With MACE-MPA-0 (machine-learned potential), we obtain for CoVSi (Pnma) ((010) plane strained biaxially by +3%) an E(ε) − E(0) of 11.43 meV per atom and a mean in-plane stress σ∥ (positive = tensile) of 4.428 GPa. Calculations on CrV6Ge (Pm-3) (uniaxial strain ε = +1.2% along [001]) with DFT-r2SCAN yield a density of states within about 0.2 eV of the Fermi energy of 0.796 states/eV per atom, an E(ε) − E(0) of 1.599 meV per atom and a tension-positive uniaxial stress of 3.268 GPa. With PET-OMAD-S (machine-learned potential), we obtain for Ge3Si2C (P3m1) (uniaxial strain ε = -3% along [0001]) a volume per atom of 17.7 Å^3/atom. With DFT-r2SCAN, we obtain for PbN3Br (P2_1/m) an electron effective mass of 1.05 m_e.